Calculated properties

Q: What does GGA-PBEsol give for migration of the Ta interstitial in HfSiO<sub>4</sub> [I4<sub>1</sub>/amd, tetragonal] (path: the lowest for long-range travel along one line, charge +2) (remark: a rival form or path lies close; the supercell may bias an open shell's anisotropy; not checked against measurements)?
A: The lowest eigenvalue of the saddle-point elastic dipole tensor relative to the orientation-averaged ground state (positive for lattice expansion) is -8.5 eV, the middle principal value of the elastic dipole difference between the transition state and the orientational average of the ground state, positive for expansion is 3.1 eV and the largest principal value of the saddle-point elastic dipole tensor relative to the orientationally averaged ground-state dipole tensor (positive for lattice expansion) is 7.2 eV.

Q: What does HSE06-D3(BJ)//r2SCAN+rVV10 give for the etch step (*O)2SiF2 + HF(g) + H2O(g) → (*O)SiF3 + *OH + H2O(g) (HF breaking the Si-O back bond, with H2O as the proton's relay; once the site has reacted with 2 HF) on bare α-quartz SiO<sub>2</sub>(0001), dangling bonds closed as Si–O–Si bridges (simulation box with 1.44 nm² in-plane area) (remark: r2SCAN+rVV10 missed its lab check on barriers; a better way to the gas may need less)?
A: The overall reaction barrier, taken as the greatest climb from any state to a later one on the energy profile including desorption is 0.60 eV.

Task: estimate the TASK on r2SCAN geometries result for cubic ZnS (F-43m) with Cl/(Cl+S) = 3.12% (8.0×10²⁰ cm⁻³) (neutral dopants on a regular lattice, r2SCAN cell of the dopant-free crystal, SOC off) (remark: not checked against measurements).
Answer: electron–dopant scattering potential (rms matrix element × cell volume) for states 0.58 Å⁻¹ apart and 1.17 eV from the band edge 36 eV Å³

Task: estimate the r2SCAN meta-GGA result for an In atom (bonded to 5 O; to 6 O without the defect; 3.03 Å from the defect) at an O vacancy holding two H (charge 0; as two H on metals; the missing O was bonded to 4 In; nearest metals In at 1.7 Å, In at 2.4 Å, In at 2.4 Å, In at 2.8 Å and Zn at 3.7 Å) in amorphous In-Zn oxide (In:Zn = 2:1) (remark: such values missed their lab check, which had only other elements; a learned potential made the glass; includes a lasting rearrangement of the glass; the sign means little, as η is near 1).
Answer: indium-115 quadrupolar coupling C_Q -181 MHz and η<sub>Q</sub> 0.94

Q: What does PBEsol on rescaled r2SCAN geometries give for a freestanding 0.57-nm-thick (001)-oriented thin film of TaP [I4<sub>1</sub>md, tetragonal] (asymmetric slab of 4 atomic layers, ordered Cl adlayer (9 atoms/nm²) on the Ta-terminated top surface, 300 K, transport along the lower-conductivity in-plane <100> direction) (remark: not checked against measurements; for the clean film: functionals differ widely on its moments)?
A: The ballistic conductance normalized to the clean-film value in the same crystallographic direction is 0.617.

Task: estimate the ωB97X-D3(BJ) result for the gas-phase abstraction Pt(CH3)3Cp + H → Pt(CH2)(CH3)2Cp + H2.
Answer: ΔS<sub>rxn</sub> at 298 K and 1 bar 23.2 J/(mol K)

Q: What does HSE06 on r2SCAN geometries give for Ga-site Ni in the core of the 90° Ga-core Shockley partial in GaP [F-43m, cubic] (Burgers vector 1/6⟨112⟩, line along ⟨110⟩, glide plane (111), core structure: glide set, with the double-period reconstruction, one defect per 15.4 Å of line) (remark: the same calculation in r2SCAN missed its lab check in Si)?
A: The E<sub>b</sub> to the dislocation (E<sub>b</sub> > 0 attractive), E<sub>F</sub> at midgap, q<sub>core</sub> = 0, q<sub>bulk</sub> = -1 is 0.57 eV, the segregation energy to the dislocation for charge state 0, sign chosen so that positive means attraction is 1.31 eV and the segregation energy to the dislocation for charge state -1, sign chosen so that positive means attraction is -0.30 eV.

Q: What does r2SCAN with half a core hole give for an O atom (neighbours Ga at 1.81 Å (which has 4 O), Zn at 1.87 Å (3 O), In at 2.08 Å (5 O); 2.71 Å from the defect) at an O vacancy (charge 0; the missing O was bonded to 1 In, 1 Ga and 1 Zn; nearest metals Ga at 1.7 Å, In at 1.8 Å, Zn at 1.9 Å, Ga at 3.7 Å and In at 4.0 Å) in amorphous mixed oxide of indium, gallium and zinc in the atomic proportions 1:2:1 (remark: such values missed their lab check; a learned potential made the glass)?
A: The chemical shift of the O K absorption edge onset vs. the same atom with the defect absent is 0.06 eV and the E<sub>centroid</sub>(with defect) − E<sub>centroid</sub>(without defect) for the same atom's O K-edge absorption is -0.07 eV.

Task: estimate the r2SCAN-D4/SMD//B3LYP-D4 result for the aqueous cleavage of the Si-N bond of the silicon oxynitride cluster model Si(OSiH<sub>3</sub>)(NH<sub>2</sub>)<sub>2</sub>-NHSiH<sub>3</sub> by two HF (microsolvated by 3 additional H2O, c(preassociated etchant) = 1 mol/L, associative path) (remark: this method missed its lab check).
Answer: Gibbs free energy of association of the separated reactants into the reactant complex at 25 °C -9.8 kJ mol⁻¹, free energy of the Si–F bond-forming transition state TS1 relative to the isolated reactants at 25 °C 6.6 kJ mol⁻¹, relative Gibbs energy of intermediate 1 (adduct, 25 °C, separated reactants = 0) -47.6 kJ mol⁻¹, Gibbs free energy of TS2 (2 H transfers) relative to the separated reactants at 25 °C -50.5 kJ mol⁻¹, Gibbs free energy of the second intermediate (adduct) relative to the separated reactants at 25 °C -67.3 kJ mol⁻¹ and Gibbs energy of the third activated complex (Si-O bond forming) minus the summed Gibbs energies of the individual reactants at 25 °C -41.9 kJ mol⁻¹

Task: estimate the r2SCAN+rVV10 result for the reaction Hf(OiPr)3* + F* + iPrOH(g) → Hf(OiPr)4* + HF(g) at a top Hf atom (originally bonded to 6 F; already out on the surface, 6.3 Å from its lattice site) on fluorinated monoclinic HfO<sub>2</sub>(-111) surface at a F coverage of 18.3 nm⁻² (surface: rebuilt, cell area: 1.31 nm²) (remark: not checked against measurements; includes a rearrangement of the surface; the surface has many rebuilt forms, and lower ones may exist; the surface is metastable, as it has a lower form).
Answer: ligand uptake energy (negative = exothermic) 0.08 eV

Task: estimate the rev-vdW-DF2//r2SCAN+rVV10 result for the reaction N-H* + Si2Cl6 → N-Si(SiCl3)Cl2* + HCl (first ligand exchange; SiCl3 = trichlorosilyl) on TiN(111) with a full monolayer of NH in the next-layer N positions (slab model with a 0.93 nm² lateral cell) (remark: not checked against measurements).
Answer: adsorption energy before reaction (negative if bound) -0.46 eV, reaction energy after desorption of the gaseous product, relative to the separated reactants 0.58 eV, energy of reaction from isolated reactants to isolated products, at the best site identified -0.64 eV, reaction energy from separated reactants to adsorbed products, before desorption 0.33 eV and energy of desorption of the gaseous product 0.25 eV

Q: What does rev-vdW-DF2 with HSE06 band edges give for the point defect Pt<sub>i</sub> in Mg<sub>3</sub>CdTe<sub>4</sub> [P-43m, cubic] (ordered alloy, chemical potentials referenced to the elemental phases) (remark: a lower state may be missing; not checked against measurements)?
A: The defect formation enthalpy with the Fermi energy at midgap is 1.29 eV and the lowest-formation-energy charge state at midgap is 0.00 e.